At the r2SCAN+rVV10 level, the etch step (*O)SiF3 + HF(g) + H2O(g) → *OH + H2O(g) + SiF4(g) (HF breaking the last Si-O back bond, with H2O as the proton's relay; once the site has reacted with 2 HF) on α-cristobalite SiO₂(101) with 4.9 NH₂ per nm² (simulation box with 1.63 nm² in-plane area) (remark: the surface is metastable, as it has a lower form) shows a ΔE_ZPE (separated reactants → separated products) of 0.07 eV.

At the r2SCAN+rVV10 level, the etch step (*Si)2(*SiH)CH + H2O2(g) → (*Si)(*SiH)CH(OH) + *Si(OH) (H2O2 breaking the C-Si back bond; C in place of the reacting Si atom) on hydrogen-passivated Si(100)-2×1 surface with one hydrogen atom on each dimer atom (simulation box with 1.18 nm² in-plane area) shows a ZPE correction to the reaction energy (separated reactants → product) of 0.11 eV.

At the r2SCAN+rVV10 level, the etch step H(g) → H (on its neighbour Ge), with the surface's Ge-Ge parted (the first reaction of H• near the Ge-Ge chain bond of (*Ge)(*GeF)2GeF) on Ge(110) with one F bonded to every outermost Ge atom (periodic surface cell, 1.36 nm² in area) shows a zero-point energy correction to the reaction energy, from separated reactants to product of 0.19 eV.